Au2ZrAl (P4/mmm); optB86b-vdW (remark: doubtful); mean density of states in a window of roughly ±0.2 eV centred on EF 0.650 states/eV per atom; mean carrier speed at the Fermi energy 5.560 10⁵ m/s
hexagonal Al1 Ge1 Sc1 (P-62m); PET-OMat-S (machine-learned potential); volume per atom 18.2 Å^3/atom
AuRhF4 (Cmmm); HSE06+D3(BJ); lowest optical-branch frequency at the BZ center (negative for an imaginary mode) -50.24 1/cm
monoclinic ordered Cs2Se0.5S2.5 (Cm); DFT (PBEsol); heat of formation -0.88 eV atom⁻¹
KAgZrF6 (P312), at 10 GPa; r2SCAN+rVV10; volume per atom 14.1 Å^3/atom
trigonal Al2 Ga1 N4 Sc1 (P3m1), at a pressure of 6 GPa; DFT (PBEsol); lowest optical-branch frequency at the BZ center (negative for an imaginary mode) 108.5 1/cm; directionally averaged lattice thermal conductivity κL at 300 K 72.90 W/(m K); in-plane (⊥ c) lattice thermal conductivity at 300 K 92.96 W/(m K); lattice contribution to the c-axis thermal conductivity at 300 K 32.78 W/(m K); mean phonon thermal conductivity κph at 300 K, excluding phonon-isotope scattering 74.71 W/(m K)
tetragonal ordered Mo0.5W1.5Nb (P4/mmm); DFT (r2SCAN); mean density of states in a window of roughly ±0.4 eV centred on EF 0.487 states/eV per atom; Γ-point frequency of the computational cell's topmost phonon branch 263.2 1/cm
rhombohedral Br2 H1 K1 (R-3m); optPBE-vdW (remark: without LO-TO splitting); highest Γ-point phonon frequency 772 1/cm
tetragonal Al2 In1 P3 (I-4m2); PET-OMAD-S (machine-learned potential) (remark: without LO-TO splitting); highest Γ-point phonon frequency 425 1/cm
orthorhombic Mo5 Ta1 (Cmmm); hybrid DFT (HSE06); mean density of states in a window of roughly ±0.2 eV centred on EF 0.401 states/eV per atom
tetragonal Ga3 P1 Sb2 (I-4m2); DFT (r2SCAN); volume per atom 25.8 Å^3/atom
hexagonal C1 Ga1 Hf1 Nb1 (P6_3mc); hybrid DFT (HSE06) (remark: doubtful: it includes the strain energy of another functional's geometry); heat of formation -0.78 eV atom⁻¹
rhombohedral Lu2 Ni3 Ru1 (R-3m); PET-OMat-S (machine-learned potential); volume per atom 15.3 Å^3/atom
trigonal Cd1 Hg1 Mg1 Se3 (P3m1); PBEsol+D3; hole effective mass mh* harmonically averaged over directions 0.126 m_e
trigonal In3 Ni2 (P-3m1); MS0; mean density of states in a window of roughly ±0.2 eV centred on EF 0.319 states/eV per atom
monoclinic Al2 Ga1 N1 P2 (Cm); DFT (PBEsol); B0 110 GPa